{"formula": "AuCuAl2Se4", "sg": "I-4", "case": "+3.38% shear strain between [100] and [001]", "xc": "GGA-PBEsol", "total energy per atom referenced to zero strain [meV per atom]": 2.055, "shear component of the stress tensor [GPa]": 0.894}